Computed values

With r2SCAN meta-GGA, we obtain for the (11-22) surface of AlB2-type TaB2 in P6/mmm a surface energy of 1.71 J/m². Calculations on Hg4 Tl1 Y5 in P4/mmm with r2SCAN meta-GGA yield a volume of 25.8 Å³ per atom. Calculations on Ba6 Ir1 O2 in C2/c with r2SCAN meta-GGA yield a density of 4.36 g/cm³, an energy above competing phases of 57 meV/atom, a cohesive energy of 4.06 eV/atom and a states at Fermi level of 0.48 per eV per atom. Calculations on Ba1 N2 Si1 in Cmce with r²SCAN's bands fitted to HSE06's (with spin-orbit coupling) yield a band gap of the bands used, in HSE06 with spin-orbit coupling of 4.12 eV. With HSE06 hybrid DFT, we obtain for In2 O7 Ti2 in Fd$\bar{3}$m a calculated least direct gap of 2.28 eV, a density of 5.96 g/cm³ and an energy above competing phases of 126 meV/atom. Calculations on Cu2 In2 S6 Si1 in C2 (temperature: 600, bands: hse06, carriers: holes, doping: 19) with perturbation theory (r²SCAN) yield an electronic permittivity, as AMSET was given it of 6.8. With r2SCAN meta-GGA, we obtain for Ga3 V4 in I4/mmm a net magnetic moment of 0.00 μB per atom. With r²SCAN+rVV10, we obtain for In1 Na1 Te2 in I$\bar{4}$2d a net magnetic moment of 0.00 μB per atom. Calculations on the (100) surface plane of Co1 Mn3 Si1 in P2$_{1}$3 with r2SCAN meta-GGA yield a surface energy of 1.96 J/m². Calculations on the (331) surface plane of Mn1 Ni1 Sn1 in F$\bar{4}$3m with r2SCAN meta-GGA yield a surface energy of 1.34 J/m². With r2SCAN meta-GGA, we obtain for K1 O3 Tb1 Zn1 in Cmcm (remark: 4f moments left out) a net magnetic moment of 0.00 μB per atom. Calculations on HfZr2Ni in Cmcm with r2SCAN meta-GGA yield a formation energy of -0.23 eV per atom.